tetragonal RbTaO3
functional: r2SCAN+D3(BJ)-ATM
energy relative to the Amm2 phase: 0.07 meV per atom

ordered SnZr0.5Ti0.5O3 (space group #160)
functional: PW91
remark: doubtful: it includes the strain energy of another functional's geometry
energy relative to the Amm2 phase: -8.89 meV per atom

Pb2SSe (space group P4/mmm)
functional: rev-vdW-DF2
energy relative to the Amm2 phase: -38.48 meV per atom

ordered Ba0.5Ca0.5ZrO3 (space group #44)
functional: RPBE
remark: doubtful: it includes the strain energy of another functional's geometry
energy relative to the Amm2 phase: -17.42 meV per atom

B2 TaW
functional: EAM (force field)
energy relative to the Amm2 phase: 17.68 meV per atom

ordered KTa0.5Nb0.5O3 (space group #225)
functional: SevenNet-0 (machine-learned potential)
energy relative to the Amm2 phase: 3.11 meV per atom

ordered SrZr0.5Ti0.5O3 (space group #38), initial space group Cm
functional: AM05+U
energy relative to the Amm2 phase: 0.00 meV per atom

strontium zirconium tin oxide (Sr2ZrSnO6) (space group #123)
functional: GGA-PBE
energy relative to the Amm2 phase: 0.01 meV per atom

potassium yttrium tin oxide (KYSn2O6) (space group #38), initial space group Cm
functional: AM05
energy relative to the Amm2 phase: 0.00 meV per atom

CaSrZr2O6 (space group P4/mmm)
functional: MACE-MPA-0+D3(BJ) (machine-learned potential)
energy relative to the Amm2 phase: 29.66 meV per atom

barium tin titanium oxide (Ba2SnTiO6) (space group #225)
functional: GGA-PBE
energy relative to the Amm2 phase: 0.89 meV per atom

rhombohedral BaTiO3
functional: DFT-LDA
remark: doubtful: it includes the strain energy of another functional's geometry
energy relative to the Amm2 phase: -0.65 meV per atom

Co-Fe compound CoFe (space group #166)
functional: revPBE
remark: doubtful: it includes the strain energy of another functional's geometry
energy relative to the Amm2 phase: 81.47 meV per atom

ordered Ba0.5Sr0.5ZrO3 (space group #38), initial space group Cm
functional: SevenNet-l3i5 (machine-learned potential)
energy relative to the Amm2 phase: 0.00 meV per atom

NbSe2F (space group #19)
functional: r²SCAN
remark: doubtful: it includes the strain energy of another functional's geometry
energy relative to the Amm2 phase: -62.80 meV per atom

ordered Si0.5Sn0.5 (space group #186)
functional: GGA-PBEsol
remark: doubtful: it includes the strain energy of another functional's geometry
energy relative to the Amm2 phase: -115.1 meV per atom

strontium zirconium lead oxide (Sr2ZrPbO6) (space group #99)
functional: GGA-PBEsol
energy relative to the Amm2 phase: -2.91 meV per atom

lead zirconium oxide (PbZrO3) (space group #62)
functional: r²SCAN
remark: doubtful: it includes the strain energy of another functional's geometry
energy relative to the Amm2 phase: 2.18 meV per atom

rhombohedral double perovskite Ba2BiTaO6
functional: GGA-PBEsol
energy relative to the Amm2 phase: -121.8 meV per atom

sodium lanthanum zirconium oxide (NaLaZr2O6) (space group #225)
functional: GGA-PBE
remark: doubtful: it includes the strain energy of another functional's geometry
energy relative to the Amm2 phase: 97.34 meV per atom

Au-Ga compound AuGa3 (space group #225)
functional: PET-OMAD-S (machine-learned potential)
energy relative to the Amm2 phase: 12.44 meV per atom

ordered PbZr0.5Ti0.5O3 (space group #99)
functional: rSCAN
remark: doubtful: it includes the strain energy of another functional's geometry
energy relative to the Amm2 phase: -7.17 meV per atom

Sr2HfTiO6 (space group Fm-3m)
functional: GGA-PBEsol
energy relative to the Amm2 phase: -9.60 meV per atom

orthorhombic perovskite KNbO3, relaxed from Pm
functional: GGA-PBE
energy relative to the Amm2 phase: 0.00 meV per atom

Pt-Cu compound PtCu (space group #221)
functional: r²SCAN
remark: doubtful: it includes the strain energy of another functional's geometry
energy relative to the Amm2 phase: -149.0 meV per atom

Fe2OF3 (space group Cmcm)
functional: CHGNet 0.3.0 (machine-learned potential)
remark: not the ground state
energy relative to the Amm2 phase: 2.46 meV per atom

Pb2HfTiO6 (space group P4mm)
functional: SCAN
remark: doubtful: it includes the strain energy of another functional's geometry
energy relative to the Amm2 phase: -8.49 meV per atom